HSE06@PBE predicts that the (10-10) face of HfSiO4 (hafnium orthosilicate) (space group P63mc) (d_slab = 5.1 Å) has a calculated minimum direct band gap of 6.340 eV.
r2SCAN+rVV10 gives the (001) surface of HfNi4As2 (space group P42/mnm) (7.5 Å film) a DOS within ~0.2 eV of EF of 0.786 states/eV per atom.
GGA-PBE gives 1T-TaS2 (space group P-3m1) a DOS within ~0.2 eV of EF of 0.466 states/eV per atom and an average vF of 5.593 10⁵ m/s.
r2SCAN0 gives As_Si (site 3 of 3) in Ge3Si (space group P3m1) (1 of 9 replaced) (remark: doubtful) a cell spin magnetic moment of 0.003 Bohr magnetons and a maximum spin magnetic moment on a single atom of 0.000 Bohr magnetons.
GGA-PBE gives the (100) surface of YZnAsO (space group P4/nmm) (4.0 Å film) a surface formation energy of 0.7 J m⁻².
GGA-PBEsol predicts that HgSeTeZn (space group P3m1) has a volume per atom of 28 Å³/atom.
MACE-MPA-0 (machine-learned potential) gives YLuScAlO6 (space group R3) a bulk elastic modulus of 161 GPa.
LAK predicts that a (110) film of BP (about 10 Å thick, with As for the outermost P) has an electron affinity of 4.5 eV.
MACE-MPA-0 (machine-learned potential) gives IrO4W(001) (space group P21/c) (d_slab = 7.8 Å) a surface formation energy of 1.2 J m⁻².
SevenNet-l3i5+D3(BJ) (machine-learned potential) predicts that As substituting for O (next to 5 Mg and 1 Zn) in Mg4ZnO5 (space group C2/m) (1 in 15) has an energy of substitution of 8.2 eV.
LDA predicts that As2CrMn(010) (space group Pmc21) (d_slab = 18.2 Å) has a DOS within ~0.2 eV of EF of 0.675 states/eV per atom, a spin polarization near EF of -14.45 % and a maximum spin magnetic moment on a single atom of 3.263 Bohr magnetons.
LDA predicts that beta-germanium(IV) nitride(0001) (d_slab = 4.6 Å) has an electron affinity of 6.0 eV.